Simulation summary

Formula, Space group, Theory, Compression modulus [GPa]
BaLa2InN, P4/mmm, DFT (PBEsol), 57
Ca2NiPt3, R-3m, DFT (PBEsol), 141
Y4BiP2Se, P2/m, DFT (PBEsol), 80
ordered Rb1.5K0.5Po, P-4m2, PET-MAD-S 1.6 (machine-learned potential), 12
HgInPTe, R3m, PET-MAD-S 1.6 (machine-learned potential), 52
Ga2AlB2N5, R3m, PET-OMat-S (machine-learned potential), 219
Au3Pd2In, P-6m2, PET-OMat-S (machine-learned potential), 120
InGa4P5, I-4m2, SevenNet-l3i5 (machine-learned potential), 67
Cu2CdGeS2Se2, C2, PET-OMAD-S (machine-learned potential), 70
Au5SiSb, P4/mmm, MACE-MPA-0 (machine-learned potential), 102
Zr8LiPdAg2, I4/mmm, PET-OMat-S (machine-learned potential), 89
Hg4S2SeTe, R3m, PET-MAD-S 1.6 (machine-learned potential), 46
CuYGe, P6_3mc, DFT (PBEsol), 95
Hg2SnSiP4, I-4, DFT (PBEsol), 74
Na2SeS, P63mc, DFT (PBEsol), 25
ordered Sc0.4Al0.6N, Imm2, DFT (PBEsol), 168